First-principles data

- the gas-phase reaction TaCl4(NC4H8) → TaCl4 + NC4H8, NC4H8: pyrrolidino: a collision-limit estimate on ωB97M-V//PBE0-D3(BJ) (remark: not checked against measurements) maximum possible log10 k∞ at 200 °C, k∞ in s⁻¹ -13.5, maximum possible log10 k∞ at 300 °C, k∞ in s⁻¹ -7.7, maximum possible log10 k∞ at 400 °C, k∞ in s⁻¹ -3.6
- gas-phase reaction TaF4(NH2) → TaF3(NH2) + F: a collision-limit estimate on ωB97M-V//PBE0-D3(BJ) (remark: not checked against measurements) maximum possible log10 k∞ at 200 °C, k∞ in s⁻¹ -48.0, maximum possible log10 k∞ at 300 °C, k∞ in s⁻¹ -36.4, maximum possible log10 k∞ at 400 °C, k∞ in s⁻¹ -28.3
- the gas-phase reaction SnMe2F2 → SnMeF2 + Me: a collision-limit estimate on CCSD(T)//PBE0-D3(BJ) (remark: not checked against measurements) maximum possible log10 k∞ at 200 °C, k∞ in s⁻¹ -13.8, maximum possible log10 k∞ at 300 °C, k∞ in s⁻¹ -8.2, maximum possible log10 k∞ at 400 °C, k∞ in s⁻¹ -4.2
- gas-phase reaction Al(OH)3 → Al(OH)2 + OH: a collision-limit estimate on ωB97M-V//PBE0-D3(BJ) (remark: not checked against measurements) maximum possible log10 k∞ at 200 °C, k∞ in s⁻¹ -41.5, maximum possible log10 k∞ at 300 °C, k∞ in s⁻¹ -31.1, maximum possible log10 k∞ at 400 °C, k∞ in s⁻¹ -23.8